Simulation summary

DFT (PBEsol) predicts that Hf$_2$Rh [I4/mcm, #140] (ε$_{biax}$ = -1% in the (100) plane) has a volume of 19 Å³ per atom.
r²SCAN+D3(BJ) predicts that Pt$_4$SSe$_4$Te$_3$ [Pm, #6] (remark: doubtful) has a density of states within about 0.4 eV of the Fermi level of 0.256 states/eV per atom.
PET-OMAD-S+D3(BJ) (machine-learned potential) gives TaVO5 [Pmn21] (+0.8% biaxial strain in the (010) plane) an energy relative to the unstrained cell of 1.614 meV/atom and a mean in-plane stress, positive in tension of 2.551 GPa.
DFT (PBE) gives CdMgTe$_2$ [P4/mmm, #123] a theoretical band gap of 0.0 eV.